Al2SiTe (I-42d, tetragonal), germanium on the aluminum site (Ge(Al)), 1 out of 16 by DFT-LDA (remark: doubtful) => calculated largest gap near EF 0.525 eV
Al2HgSeTe3 (P1, triclinic) by HSE => calculated largest gap near EF 1.961 eV, calculated energy gap between occupied and unoccupied states 1.961 eV